HSE06 run on AuSiY in P63mc, no. 186, La-for-Y substitution, 1 in 8 finished: substitution energy E_sub = 0.13 eV
r2SCAN run on Pt2Sn3 in P63/mmc, no. 194, Ga-for-Sn substitution (10-fold site), 4.17% Ga (remark: doubtful: differences from other cells or methods may come from unequal k-meshes, smearings or other settings) finished: density of electronic states g(E) within roughly 0.4 eV on either side of the Fermi level = 0.299 states/eV per atom
r2SCAN run on HgI2Mg(11-20) surface in R-3m, no. 166, 6.1 Å film finished: specific surface energy = 0.14 J/m²
PBEsol run on AlPd in P213, no. 198, Sn-for-Pd substitution, 1 in 32 finished: density of electronic states g(E) within roughly 0.4 eV on either side of the Fermi level = 0.166 states/eV per atom
HSE06 run on InSc2Zr(100) surface in I4/mmm, no. 139, 13.1 Å film finished: density of electronic states g(E) within roughly 0.2 eV on either side of the Fermi level = 1.232 states/eV per atom
PBEsol run on C6Hf3NbTa2 in P-3m1, no. 164, Pb-for-Hf substitution (site 2 of 2), 1 in 9 finished: substitution energy E_sub = 8.34 eV
r²SCAN-L run on MgIr2In in Fm-3m finished: density of electronic states g(E) within roughly 0.2 eV on either side of the Fermi level = 0.284 states/eV per atom, Fermi velocity averaged over the Fermi surface = 9.122 10⁵ m/s
HSE06+D3(BJ) run on HfSe8SnZr2 in P-3m1, no. 164, Nb-for-Hf substitution, 1 in 4 finished: computed HOMO-LUMO gap = 0.000 eV, maximum local spin moment = 0.718 Bohr magnetons
HSE06 run on AgTeSe4 in P2/c, (110) surface, 7.9 Å film finished: electron work function = 5.24 eV
PBEsol run on AuHfIn(11-20) surface in P-6m2, no. 187, 7.0 Å film finished: density of electronic states g(E) within roughly 0.2 eV on either side of the Fermi level = 0.856 states/eV per atom
r2SCAN run on I6KPb2Rb in R3, no. 146, neutral interstitial K, 30-atom cell, from the pure elements finished: E_f = -0.76 eV
WC run on Ag4AlGa in Pmc21 finished: density of electronic states g(E) within roughly 0.4 eV on either side of the Fermi level = 0.279 states/eV per atom
PBEsol+DMFT run on MgMnF4 in C2/c, (010) surface, 10.8 Å film finished: largest lasting magnetic moment of any d shell in the paramagnetic regime = 4.924 Bohr magnetons, largest instantaneous d-shell moment m_inst = 4.932 Bohr magnetons
SevenNet-0 (machine-learned potential) run on Ag5Pt in P-6m2, no. 187, Au-for-Ag substitution (site 2 of 3), 1 in 20 finished: substitution energy E_sub = -0.19 eV
PBEsol run on Br2IK in R-3m, no. 166, Cl-for-Br substitution, 1 in 14 finished: substitution energy E_sub = -0.20 eV
HSE06 run on wurtzite MgTe in P63mc, no. 186, Ir-for-Mg substitution, 6.25% Ir finished: computed largest E_g near the Fermi energy = 1.673 eV, computed HOMO-LUMO gap = 1.673 eV, cell spin magnetic moment = 3 Bohr magnetons, maximum local spin moment = 1.700 Bohr magnetons [experiment: undoped MgTe (β, wurtzite, P63mc): band gap = 3.49 eV (direct)]
PBEsol run on CdCsLaTe3 in Cmcm, no. 63 finished: computed largest E_g near the Fermi energy = 1.673 eV, computed HOMO-LUMO gap = 1.673 eV
PBEsol run on Cu9HfMg2 in R-3m, no. 166 finished: density of electronic states g(E) within roughly 0.4 eV on either side of the Fermi level = 0.492 states/eV per atom
WC run on AsIn5NP3(11-20) surface in R3m, no. 160, 8.1 Å film finished: ionisation energy = 5.15 eV
PBEsol run on TiNb3B4 in Pmm2, C substituting for B (site 4 of 4), 1 in 16 finished: density of electronic states g(E) within roughly 0.4 eV on either side of the Fermi level = 0.255 states/eV per atom
PBEsol run on AsGaInSb in Pmm2, no. 25 finished: volume per atom = 28.4 A^3/atom
r2SCAN run on Pb3S4Sn in R-3m, no. 166, neutral interstitial Sn, 32-atom cell finished: max. displacement of host atoms = 1.367 Å
r2SCAN run on AlAu2Ti(110) surface in P4/mmm, no. 123, 8.6 Å film finished: magnetic moment = 0.34 μB/atom
HSE06 run on BrClPb in Pnma, no. 62, Bi-for-Pb substitution, 1 in 8 finished: lattice parameter along the a axis = 8.028 Å, cell length b = 4.534 Å, unit-cell parameter c = 10.14 Å, ⟨d_NN⟩ (dopant site, 9-fold coordination) = 3.348 Å, volume change per atom = 6.396 %